UCo4Sn (F-43m) by r2SCAN meta-GGA → a-axis lattice constant 6.888 Å, volumetric mass density 12.04 g/cm³, mean nearest-neighbour distance 2.550 Å, shortest center-to-vertex distance in the Co coordination polyhedron 2.397 Å, longest Co–neighbour distance in the first coordination sphere 2.474 Å